low-cristobalite SiO2 (101) facet terminated by single silanols at 4.9/nm², C atom (in a molecule with no bond to the surface; bonded to H, 2 C and Mo; one of 12 alike) of intact adsorbed Mo(C6H6)2, coverage 0.61 per nm²
functional: HSE06 ΔSCF on r²SCAN+rVV10 geometries
remark: not checked against measurements
core-level C 1s binding-energy shift (relative to C bonded to H, 2 C and Mo in gaseous Mo(C6H6)2): 0.09 eV

ZrO2(-111) (monoclinic, hydroxylated, bridging OH at 4.5 nm⁻²), C atom (in C7H12NZr; bonded to H, 2 C and Zr; one of 5 alike) of the adsorbed product of the step O-Zr(C5H5)(NMe2)2* → O-ZrH(C5H5)(NMe2)* + MeN=CH2 (earlier: ZrCp(NMe2)3 binds at O-H and loses NMe2 as HNMe2), coverage 0.75 per nm²
functional: PBEsol ΔSCF on r²SCAN+rVV10 geometries
remark: not checked against measurements; the product may have lower forms
core-level C 1s binding-energy shift (relative to C bonded to H, 2 C and Zr in gaseous ZrCp(NMe2)3): -0.57 eV

amorphous HfO2 with 6.7 OH per nm², C atom (bonded to 3 H and C; one of 2 alike) of intact adsorbed HNEt2, coverage 0.84 per nm²
functional: r²SCAN ΔSCF on r²SCAN+rVV10 geometries
remark: not checked against measurements; one small patch, and a learned potential made the glass
core-level C 1s binding-energy shift (relative to C bonded to 3 H and C in gaseous HNEt2): -0.88 eV
initial-state part of the C 1s shift (relative to C bonded to 3 H and C in gaseous HNEt2): 0.29 eV
final-state (screening) part of the C 1s shift (relative to C bonded to 3 H and C in gaseous HNEt2): -1.17 eV

β-Si3N4(10-10) with 4.5 NH2 and 4.5 NH per nm², C atom (in C6H18HfN3; bonded to 3 H and N; one of 6 alike) of the adsorbed product of the step N-H* + Hf(NMe2)4 → N-Hf(NMe2)3* + HNMe2, coverage 0.76 per nm²
functional: r²SCAN ΔSCF on r²SCAN+rVV10 geometries
remark: not checked against measurements; the product may have lower forms
core-level C 1s binding-energy shift (relative to C bonded to 3 H and N in gaseous Hf(NMe2)4, a mean over 8 such atoms): -1.46 eV
initial-state part of the C 1s shift (relative to C bonded to 3 H and N in gaseous Hf(NMe2)4, a mean over 8 such atoms): -0.46 eV
final-state (screening) part of the C 1s shift (relative to C bonded to 3 H and N in gaseous Hf(NMe2)4, a mean over 8 such atoms): -1.00 eV

4H-SiC, rhodium incorporated on the silicon sublattice (RhSi), 4H polytype, charge +1, on the Si site with 4 C at 1.89 to 1.90 Å, atom: C with 3 Si at 1.90 Å and 1 Rh at 1.97 Å, 2.0 Å from the defect
functional: r²SCAN ΔSCF
remark: such values missed their lab check
core-level C 1s binding-energy shift (relative to the same site in the perfect crystal): 0.91 eV
core-level C 1s binding-energy shift (relative to the mean over C's sites in the perfect crystal): 0.93 eV
initial-state part of the C 1s shift (relative to the same site in the perfect crystal): 1.35 eV
final-state (screening) part of the C 1s shift (relative to the same site in the perfect crystal): -0.44 eV

Mo(110) (clean surface), C atom (bonded to H, 2 C and Mo; one of 4 alike) of intact adsorbed Mo(C6H6)2, coverage 0.89 per nm²
functional: RPBE ΔSCF on r²SCAN+rVV10 geometries
remark: not checked against measurements; partly dissociated, with a bond stretched by over 18%
core-level C 1s binding-energy shift (relative to C bonded to H, 2 C and Mo in gaseous Mo(C6H6)2, after adding the adsorbate-free surface's work function): -1.41 eV

Ru(0001), with a quarter layer of O in hcp hollows (2×2), C atom (in C6H18HfN3; bonded to 3 H and N; one of 6 alike) of the adsorbed product of the step Hf(NMe2)4 → Hf(NMe2)3* + NMe2*, coverage 0.99 per nm²
functional: PBEsol ΔSCF on r²SCAN+rVV10 geometries
remark: not checked against measurements; the product may have lower forms
core-level C 1s binding-energy shift (relative to C bonded to 3 H and N in gaseous Hf(NMe2)4, a mean over 8 such atoms, after adding the adsorbate-free surface's work function): -0.45 eV

bare Rh(111), C atom (bonded to H, 2 C and Ru; one of 4 alike) of intact adsorbed Ru(EtCp)2, coverage 1.01 per nm²
functional: r²SCAN ΔSCF on r²SCAN+rVV10 geometries
remark: not checked against measurements; partly dissociated, with a bond stretched by over 18%
core-level C 1s binding-energy shift (relative to C bonded to H, 2 C and Ru in gaseous Ru(EtCp)2, a mean over 4 such atoms, after adding the adsorbate-free surface's work function): -0.01 eV
initial-state part of the C 1s shift (relative to C bonded to H, 2 C and Ru in gaseous Ru(EtCp)2, a mean over 4 such atoms, after adding the adsorbate-free surface's work function): 2.13 eV
final-state (screening) part of the C 1s shift (relative to C bonded to H, 2 C and Ru in gaseous Ru(EtCp)2, a mean over 4 such atoms, after adding the adsorbate-free surface's work function): -2.14 eV

SiO2 (nitrided) on SiC (4H polytype, polar planes), C atom (bonded to 2 H at 1.08 to 1.10 Å and 2 Si at 1.96 to 1.99 Å; bonded to the added H; 0.7 Å into the amorphous SiO2 from the interface at the Si face (0001) of 4H-SiC) at interstitial H (charge +1; 1.1 Å into the amorphous SiO2 from the interface at the Si face (0001) of 4H-SiC) in a stack
functional: HSE06 ΔSCF
remark: atoms' shifts narrowly missed their lab check; one small model of the interface; includes this model's interface dipole
core-level C 1s binding-energy shift (relative to the mean line inside the 4H-SiC without the defect): 0.95 eV

bare CoSi2(111) slab whose topmost trilayer is Si–Co–Si, C atom (bonded to N and 2 C; one of 2 alike) of intact adsorbed benzotriazole, coverage 0.91 per nm²
functional: r²SCAN ΔSCF on r²SCAN+rVV10 geometries
remark: not checked against measurements
core-level C 1s binding-energy shift (relative to C bonded to N and 2 C in gaseous benzotriazole, a mean over 2 such atoms, after adding the adsorbate-free surface's work function): -0.11 eV
initial-state part of the C 1s shift (relative to C bonded to N and 2 C in gaseous benzotriazole, a mean over 2 such atoms, after adding the adsorbate-free surface's work function): 2.27 eV
final-state (screening) part of the C 1s shift (relative to C bonded to N and 2 C in gaseous benzotriazole, a mean over 2 such atoms, after adding the adsorbate-free surface's work function): -2.38 eV

cubic diamond (C), substitutional osmium (OsC), charge 0, atom: C with 3 C at 1.51 Å and 1 Os at 1.83 Å, 1.8 Å from the defect
functional: r²SCAN ΔSCF
remark: such values missed their lab check; one k-point can split like atoms by about 0.3 eV
core-level C 1s binding-energy shift (relative to the perfect crystal): -1.15 eV
initial-state part of the C 1s shift (relative to the perfect crystal): -0.95 eV
final-state (screening) part of the C 1s shift (relative to the perfect crystal): -0.20 eV

hydroxylated anatase TiO2(001) surface (4.7 terminal OH/nm²), C atom (in C8H26N4Zr; bonded to 3 H and N; one of 8 alike) of reacted Zr(NMe2)4 (turned into C8H26N4Zr (with H2 from the slab, on O)), coverage 0.78 per nm²
functional: HSE06 ΔSCF on r²SCAN+rVV10 geometries
remark: not checked against measurements; the real surface's full reconstruction is left out; other products may be lower
core-level C 1s binding-energy shift (relative to C bonded to 3 H and N in gaseous Zr(NMe2)4, a mean over 8 such atoms): 0.33 eV